When interstitial N hopping along the (011) twin boundary in C54-type TiSi2 (with a the shortest axis and c the longest) is calculated with r²SCAN (remark: not checked against measurements), the segregation energy referenced to the identical defect in bulk TiSi2 (negative values favor segregation) is -0.31 eV.
When C segregant at the Σ3 (112)[1-10] STGB in bcc Ta (most stable site, one solute atom per 0.80 nm²) is calculated with r²SCAN, the shortest C-Ta distance from the solute is 2.07 Å, the atoms-in-molecules (AIM) charge of the C solute atom is -2.03 e and the C solute Voronoi volume is 10.2 Å³.
When the (0001) surface plane of beryllium oxide (No. 186) (wurtzite structure, 21.9 Å slab, with a stepped cut in a cell of 5.39 × 5.39 Å at 60°, on one of the slab's two faces, for the O atom 0.29 Å below the outermost atom) is calculated with r²SCAN (remark: may depend on the slab's thickness), the net Bader charge is -1.74 e and the shortest O-Be interatomic distance is 1.547 Å.
When B migration by the interstitial mechanism in WN (Pm-3m) (under 1 bar each of B2H6 and H2, as if the solution stayed dilute and no compound formed) is calculated with r2SCAN + harmonic transition-state theory (remark: not checked against measurements; a lower path may have been missed; beyond the dilute limit, so only a formal value), the log₁₀ of the permeability Φ (atoms m⁻¹ s⁻¹) at 100 °C is -41.6, the log₁₀ of the permeability Φ (atoms m⁻¹ s⁻¹) at 400 °C is -10.5 and the log₁₀ of the permeability Φ (atoms m⁻¹ s⁻¹) at 800 °C is 4.1.
When a titanium–germanium defect pair (Ti_Al–Ge_Al) in wurtzite aluminum nitride (No. 186) (charge +1, spin 1/2, about Cs symmetry, nucleus: N with 3 Al at 1.85 to 1.89 Å and 1 Ti at 2.03 Å, 2.03 Å from the atom with the most spin) is calculated with HSE, the isotropic hyperfine parameter A_iso of ¹⁴N is -1.92 MHz, the ¹⁴N dipolar HFCC A_dip (A∥ = A_iso + 2A_dip) is 1.48 MHz, the ¹⁴N nuclear quadrupole coupling constant is 0.46 MHz, the quadrupole asymmetry parameter is 0.81, the spin density integrated over the atom's Voronoi cell is 0.031 electrons and the local s-channel spin population (PAW-sphere projection) is -0.001 electrons.
We ran r2SCAN on HSE06 geometries on Fe on Ga's site next to O on N's site in wurtzite GaN (P63mc) (charge +1, spin 5/2, about Cs symmetry, nucleus: N with 1 Fe at 1.94 Å and 3 Ga at 1.95 to 1.96 Å, 1.94 Å from the atom with the most spin, mean of 2 alike) (remark: in a test radical the isotropic part was over 25% off the all-electron value) and found that its isotropic hyperfine parameter A_iso of ¹⁴N is 5.96 MHz and its ¹⁴N dipolar HFCC A_dip (A∥ = A_iso + 2A_dip) is 1.07 MHz.
When the band of the antisymmetric deformation of GeH3 bonded to Sn (mixed with the antisymmetric deformation of GeH3 bonded to Si; 2 modes per cell) at the reacting site after the step Ge2H6(g) → GeH3* + GeH3* (at the two atoms of one dimer (bare Si and bare Sn)) on otherwise H-covered Si(001)-2×1 (2.4 nm² cell) is calculated with GGA-PBEsol (remark: not checked against measurements; the product may have lower forms), the IR intensity per cell with the field normal to the surface is 2.1 km/mol.
We ran r2SCAN+rVV10 on a bilayer of PtSSe (Se-Pt-S from the bottom) on PtS2 in AbC AcB stacking (sites lettered from the bottom, anions in capitals, strained to a common lattice) (remark: not checked against measurements) and found that its interlayer separation measured between the facing planes of atoms is 2.972 Å, its Δφ (electrostatic potential in vacuum, above minus below) is -478.7 mV, its interlayer shear mode frequency in the rigid-layer approximation is 18.9 cm-1, its rigid-layer LBM frequency is 27.7 cm-1 and its net electron gain of the top layer from the bottom layer is -8.20 ×10¹² cm⁻².
We ran PBEsol on HSE06 geometries on a Ga dangling bond (backed by three N) with added F (charge 0; at the interface at the Ga face (0001) of GaN; nearest its centre are F at 0.9 Å, Ga at 0.9 Å and N at 2.3 Å) in a stack of SiO2/GaN (polar faces) (remark: atoms' shifts narrowly missed their lab check; one small model of the interface) and found that its change in initial-state Ga 2p binding energy caused by the defect at one atom 0.9 Å from its centre is -0.07 eV, its change in initial-state N 1s binding energy caused by the defect at one atom 2.3 Å from its centre is 0.08 eV, its mean initial-state N 1s core-level shift (CLS) in binding energy due to the defect for 2 atoms at 2.4 Å from its centre is 0.11 eV, its change in initial-state O 1s binding energy caused by the defect at one atom 2.9 Å from its centre is -0.04 eV, its mean initial-state Ga 2p core-level shift (CLS) in binding energy due to the defect for 2 atoms at 3.1 Å from its centre is 0.01 eV and its initial-state contribution to the defect-induced O 1s binding-energy shift ΔEB of an individual atom 3.1 Å from the defect center (algebraically lower of 2 distinct shifts at that distance) is -0.21 eV.
When a Zn atom (neighbours O at 1.92, 1.96, 2.00 and 2.07 Å; nearest metal Zn at 2.81 Å) in amorphous In-Zn oxide (In:Zn = 1:1) (defect-free, quenched sample 5) is calculated with r2SCAN ΔSCF (remark: not checked against measurements; a learned potential made the glass), the XPS chemical shift ΔEb of the Zn 2p level relative to its mean in the defect-free film is -0.17 eV.
When osmium incorporated on the tantalum sublattice (Os_Ta) in tantalum hemicarbide (No. 164) is calculated with r²SCAN, the q_Bader(Os) is -0.56 e, the local magnetic moment on Os is 0 Bohr magnetons, the relaxation volume is -3.7 Å³ and the shortest Os-C interatomic distance is 2.17 Å.
We ran r2SCAN+rVV10 on the reaction CoCp(CO)2 → Co(C5H5)(CO)* + CO* (dissociative adsorption) on bare Cu(110) (1.08 nm² cell) (remark: a structure isn't fully relaxed) and found that its qB(reacting Cu, TS) is 0.15 e, its qB(reacting Co, TS) is 0.58 e and its qB(reacting C, TS) is 0.76 e.